DFT results

With r2SCAN+rVV10, we obtain for monoclinic RaSr4Se5 (radium strontium selenide) (space group C2/m) a me*[010] of 0.39 m₀, an electron effective mass along [10−1] of 0.39 m₀ and an effective mass mn* for electrons 21° away from [101] of 0.46 m₀.

Calculations on rhombohedral AuTaF6 (gold tantalum fluoride) (space group R-3) with r2SCAN (remark: elastically unstable) yield a density of 6.26 g/cm3.

With r2SCAN+rVV10, we obtain for monoclinic K2HoErTe4 (potassium holmium erbium telluride) (space group P2/m) an electron band mass of 0.48 m₀.

Calculations on cubic Ba6ZrS8 (barium zirconium sulfide) (space group Fm-3m) with r2SCAN+rVV10 yield an E above hull of 46 meV/atom, a cohesive energy of 5.24 eV/atom and a density of 3.97 g/cm3.

With r2SCAN, we obtain for Ca3LaSn2 (space group Pmc21) a logarithmic derivative of the magnetic moment with respect to volume of 0.41 and an incompressibility K of 37.7 GPa.

With r2SCAN, we obtain for tetragonal Rh-Pt-In compound RhPtIn2 (space group P4/mmm) a real relative permittivity (n² − k²) at 633 nm of 2.3 and an imaginary permittivity ε″ at 633 nm of 11.

Calculations on monoclinic Y4SiSe2S (space group P2/m) with r2SCAN yield an abs. cross section per particle volume (small sphere in water, 400–700 nm) of 19 μm²/μm³ and an abs. cross section per particle volume (small sphere in water, 700–1350 nm) of 18 μm²/μm³.

Calculations on rhombohedral Zr-Nb-Fe compound ZrNb3Fe8 (space group R3m) with r2SCAN yield a bare plasma frequency ωpl of 3.13 eV, an RMS Fermi velocity of 2.41 ×10⁵ m/s, a figure of merit ρ0λ of 14.1 ×10⁻¹⁶ Ω m², a ħω_p,min of 2.85 eV, an ωp,max of 3.26 eV and a product of resistivity and electron mean free path along the most favourable axis of 12.8 ×10⁻¹⁶ Ω m².

Calculations on rhombohedral Cs4La3NpS8 (cesium lanthanum neptunium sulfide) (space group R-3m) with r2SCAN+rVV10 yield a local magnetic moment on Np of 3.66 Bohr magnetons.

Calculations on rhombohedral Fr2KGa3F12 (francium potassium gallium fluoride) (space group R-3m) with r2SCAN yield a shortest Ga–F bond length of 1.83 angstrom, a shortest K–F bond length of 2.63 angstrom and a shortest Fr–F bond length of 3.05 angstrom.

With r2SCAN, we obtain for rhombohedral Sc2Ir3Ge (scandium iridium germanide) (space group R-3m) a mean atomic volume of 16.4 A^3/atom.

With HSE06, we obtain for rhombohedral KCeO2 (potassium cerium oxide) (space group R-3m) a calculated bandgap of 2.75 eV.

With r2SCAN+rVV10, we obtain for V2Se9 (space group C2/c) a C46 of 2.7 GPa.

With r2SCAN, we obtain for orthorhombic V-Cr-Al compound V3CrAl2 (space group Cmmm) a mean atomic volume of 14.3 A^3/atom.

Calculations on cubic Hf-Ni-Rh-Sn compound HfNiRhSn (space group F-43m) with r2SCAN yield a Hf 5d contribution to N(EF) in states per eV per Hf atom of 0.60, a Ni 3d contribution to N(EF) in states per eV per Ni atom of 0.83, a Rh 4d contribution to N(EF) in states per eV per Rh atom of 0.49, a Sn 5s contribution to N(EF) in states per eV per Sn atom of 0.028 and a Sn 5p contribution to N(EF) in states per eV per Sn atom of 0.34.

With r2SCAN+rVV10, we obtain for triclinic C16H20F12O4 (space group P-1) a F 2p orbital occupancy per atom of 5.3 and a band center ε_2p − E_VBM of occupied F states of -5.40 eV.